Simulation summary

| Formula | Case | Method | Remark | Segregation energy E_seg (zero: solute substituting in bulk RuAl, negative: bound) [eV] |
|---|---|---|---|---|
| P substituting for Ru at the Σ3 (112)[1-10] symmetric tilt grain boundary in CsCl-type RuAl | substituting on the most compressed Ru site, one solute atom per 0.87 nm² | r2SCAN meta-GGA | not checked against measurements; the host has moments that may be an artifact | 0.32 |